At the LDA+SOC level, HgF (I4/mmm) shows a lowest Γ-point phonon frequency excluding acoustic modes (imaginary reported as negative) of 45.42 cm⁻¹.

According to MACE-MPA-0 (machine-learned potential), B5Bi2As2Sb (R3m) (+1% biaxial strain in the (0001) plane) has a lowest Γ-point phonon frequency excluding acoustic modes (imaginary reported as negative) of 42.12 cm⁻¹.

According to PBEsol, LaFeGe3 (No. 107) (biaxial ε_∥ = -2.25%, (001) plane) has a lowest Γ-point phonon frequency excluding acoustic modes (imaginary reported as negative) of 108.8 cm⁻¹.

According to r2SCAN, GaAl2N3 (I4/mmm) has a lowest Γ-point phonon frequency excluding acoustic modes (imaginary reported as negative) of 199.8 cm⁻¹, a direction-averaged lattice contribution to the thermal conductivity at 300 K of 28.77 W/m·K, a κ_L perpendicular to c at 300 K of 32.42 W/m·K and an isotropic average of the lattice thermal conductivity tensor at 300 K in the absence of isotopic disorder of 28.98 W/m·K.

At the r2SCAN level, Ag2CdGeS2Se2 (No. 42) shows a lowest Γ-point phonon frequency excluding acoustic modes (imaginary reported as negative) of 27.92 cm⁻¹.

At the SevenNet-l3i5 (machine-learned potential) level, ZrRu3B (Pm-3m) shows a lowest Γ-point phonon frequency excluding acoustic modes (imaginary reported as negative) of 90.60 cm⁻¹.

According to PBEsol, Ga2Sc3N5 (No. 160) has a lowest Γ-point phonon frequency excluding acoustic modes (imaginary reported as negative) of 54.78 cm⁻¹, an average ε_∞ of 6.764, a directionally averaged long-wavelength refractive index of 2.601 and an extraordinary minus ordinary refractive index of -0.062.

According to r2SCAN, ScAlRh2 (No. 225) has a lowest Γ-point phonon frequency excluding acoustic modes (imaginary reported as negative) of 193.1 cm⁻¹.

According to SevenNet-l3i5 (machine-learned potential), EuCuSF (P4/nmm) has a lowest Γ-point phonon frequency excluding acoustic modes (imaginary reported as negative) of 67.26 cm⁻¹.

According to PBEsol, high-pressure clinoenstatite (magnesium metasilicate) (No. 15) has a lowest Γ-point phonon frequency excluding acoustic modes (imaginary reported as negative) of 160.4 cm⁻¹.

According to HSE06, Ga4Pb (No. 87) (lattice fixed to that of Al4Pb) has a lowest Γ-point phonon frequency excluding acoustic modes (imaginary reported as negative) of 57.04 cm⁻¹.

At the SevenNet-l3i5 (machine-learned potential) level, InGa3P2Sb2 (Pm) shows a lowest Γ-point phonon frequency excluding acoustic modes (imaginary reported as negative) of 39.55 cm⁻¹.

According to r2SCAN, LaHS2 (No. 11) has a lowest Γ-point phonon frequency excluding acoustic modes (imaginary reported as negative) of 71.04 cm⁻¹.

According to HISS, MgLa2SnO6 (No. 148) (ε_[0001] = +1.6%, uniaxial) has a lowest Γ-point phonon frequency excluding acoustic modes (imaginary reported as negative) of -56.52 cm⁻¹.

According to HSE06, ZrNiAuAl (P-3m1) has a lowest Γ-point phonon frequency excluding acoustic modes (imaginary reported as negative) of 90.16 cm⁻¹.

At the r2SCAN level, InAlMo2O8 (P-3m1) (+1% biaxial strain in the (0001) plane) shows a lowest Γ-point phonon frequency excluding acoustic modes (imaginary reported as negative) of 32.44 cm⁻¹, an average ε_∞ of 3.483, a directionally averaged long-wavelength refractive index of 1.866 and an extraordinary minus ordinary refractive index of -0.098.

At the PBEsol+D3(BJ)+SOC level, Cs2Li4AsSb (No. 25) shows a lowest Γ-point phonon frequency excluding acoustic modes (imaginary reported as negative) of 34.39 cm⁻¹.

According to r2SCAN, Ba2AgAuO4 (No. 12) (+1.12% [100]/[001] shear strain) has a lowest Γ-point phonon frequency excluding acoustic modes (imaginary reported as negative) of 40.80 cm⁻¹.

According to MACE-MPA-0 (machine-learned potential), Cd2HgZn3Te6 (No. 156) has a lowest Γ-point phonon frequency excluding acoustic modes (imaginary reported as negative) of 18.64 cm⁻¹.

According to PBEsol, 6H-ZnS (P63mc) (at 4.5 GPa) has a lowest Γ-point phonon frequency excluding acoustic modes (imaginary reported as negative) of 40.32 cm⁻¹, an average ε_∞ of 6.081, a directionally averaged long-wavelength refractive index of 2.466 and an extraordinary minus ordinary refractive index of 0.011. Experiment gives ZnS (phase not stated) at ambient pressure an electronic permittivity of 5.1. Experiment gives ZnS (wurtzite, P63mc) at ambient pressure a size of the birefringence of 0.02. Experiment gives ZnS (zincblende, F-43m) at ambient pressure a refractive index of 2.37 (average index).

According to r2SCAN, InAl3N4 (P3m1) (+1% uniaxial strain along [0001]) has a lowest Γ-point phonon frequency excluding acoustic modes (imaginary reported as negative) of 98.62 cm⁻¹, a direction-averaged lattice contribution to the thermal conductivity at 300 K of 97.03 W/m·K, a κ_L perpendicular to c at 300 K of 122.9 W/m·K, a phonon thermal conductivity along the c-axis at 300 K of 45.25 W/m·K and an isotropic average of the lattice thermal conductivity tensor at 300 K in the absence of isotopic disorder of 97.60 W/m·K.

According to PBEsol, Na2ZnSiS2Se2 (No. 42) has a lowest Γ-point phonon frequency excluding acoustic modes (imaginary reported as negative) of 60.57 cm⁻¹.

At the r2SCAN+D3(BJ) level, TiPtS3Se (No. 156) shows a lowest Γ-point phonon frequency excluding acoustic modes (imaginary reported as negative) of 34.37 cm⁻¹.

At the PBEsol level, CdGaAlSeS2Te (No. 1) (lattice fixed to that of MgGaAlSeS2Te) shows a lowest Γ-point phonon frequency excluding acoustic modes (imaginary reported as negative) of 58.06 cm⁻¹, an average ε_∞ of 7.120 and a directionally averaged long-wavelength refractive index of 2.668.

According to HSE06, dititanium nitride (No. 164) (+2.4% [11-20]/[1-100] shear strain) has a lowest Γ-point phonon frequency excluding acoustic modes (imaginary reported as negative) of 191.6 cm⁻¹.

At the SevenNet-l3i5 (machine-learned potential) level, Nb6Cr (No. 12) (ε_[100] = -1%, uniaxial) shows a lowest Γ-point phonon frequency excluding acoustic modes (imaginary reported as negative) of 83.00 cm⁻¹.

At the r2SCAN level, Ga2Al2PAs3 (No. 160) (lattice fixed to that of In2Al2PAs3) shows a lowest Γ-point phonon frequency excluding acoustic modes (imaginary reported as negative) of 60.16 cm⁻¹.

According to PET-OMAD-S (machine-learned potential), A15-type V3Ge (ε_[001] = -1.5%, uniaxial) has a lowest Γ-point phonon frequency excluding acoustic modes (imaginary reported as negative) of 136.8 cm⁻¹.

According to PET-MAD-S 1.6 (machine-learned potential), Mg2Pt3Zn3 (No. 38) has a lowest Γ-point phonon frequency excluding acoustic modes (imaginary reported as negative) of 63.39 cm⁻¹.

At the PET-OMat-S (machine-learned potential) level, Zn2STe (No. 156) ((11-20)-plane biaxial strain: +2.4%, cell clamped out of plane) shows a lowest Γ-point phonon frequency excluding acoustic modes (imaginary reported as negative) of 28.16 cm⁻¹.

At the r2SCAN level, LaPdAs (No. 109) shows a lowest Γ-point phonon frequency excluding acoustic modes (imaginary reported as negative) of 41.20 cm⁻¹.

According to PBEsol, Mg2B (No. 164) has a lowest Γ-point phonon frequency excluding acoustic modes (imaginary reported as negative) of 76.23 cm⁻¹, a ρ_ph(300 K) in the ab plane of 5.226 μΩ-cm, a phonon contribution to the c-axis resistivity at 300 K of 9.229 μΩ-cm, a total EPC strength λ of 0.259 and an electron MFP at 300 K of 20.94 nm.